Zr2BN [P4/mmm]
functional: r²SCAN
ΔE_f: -1.33 eV atom⁻¹

HfCaTeO6 [P312]
functional: r²SCAN
ΔE_f: -2.54 eV atom⁻¹

TlHgTi6 [Pm-3]
functional: r²SCAN
ΔE_f: -0.11 eV atom⁻¹

Ho2BaO4 [Pnma]
functional: r2SCAN+rVV10
ΔE_f: -3.71 eV atom⁻¹

Pb3Rh2Co [Pmma]
functional: r²SCAN
ΔE_f: 0.03 eV atom⁻¹

Bi2S [P-3m1]
functional: r2SCAN+rVV10
ΔE_f: -0.21 eV atom⁻¹

Be8Si7CAs4P12 [P1]
functional: HSE
ΔE_f: -0.32 eV atom⁻¹

ZnYAsO [P4/nmm]
functional: HSE
ΔE_f: -1.96 eV atom⁻¹

Ga2GeSe [I-42d]
functional: r2SCAN+rVV10
ΔE_f: -0.34 eV atom⁻¹

In7V8MoO28 [P1]
functional: r2SCAN+U
ΔE_f: -2.20 eV atom⁻¹

Mo31PO48 [R3]
functional: r2SCAN+U
ΔE_f: -1.90 eV atom⁻¹

Ti2Hf3Pb5O15 [Cm]
functional: r²SCAN
ΔE_f: -2.66 eV atom⁻¹

Cu2Te2Se [P-1]
functional: r²SCAN
ΔE_f: -0.01 eV atom⁻¹

Cd3Ag2 [C2/m]
functional: r²SCAN
ΔE_f: -0.04 eV atom⁻¹

Zr5Si2Te2 [Cmce]
functional: r²SCAN
ΔE_f: -0.98 eV atom⁻¹

AlGa2InO6 [C2/c]
functional: r²SCAN
ΔE_f: -2.29 eV atom⁻¹

Zr8NbV15O56 [R3]
functional: r²SCAN
ΔE_f: -2.90 eV atom⁻¹

Zr4Ta2C5 [R-3m]
functional: r²SCAN
ΔE_f: -0.91 eV atom⁻¹

Cd11Hg12CuO24 [C2/m]
functional: r²SCAN
ΔE_f: -0.82 eV atom⁻¹

LaTlP2S6 [P2_1/c]
functional: HSEsol
ΔE_f: -0.97 eV atom⁻¹

MgHgSe2 [I-42d]
functional: HSE
ΔE_f: -0.86 eV atom⁻¹

Os3Mn7 [P2_1]
functional: r²SCAN
ΔE_f: -0.10 eV atom⁻¹

Mn3InN [Pm-3m]
functional: GGA-PBEsol
ΔE_f: -0.19 eV atom⁻¹

GaTa3O9 [Pmma]
functional: HSE
ΔE_f: -2.65 eV atom⁻¹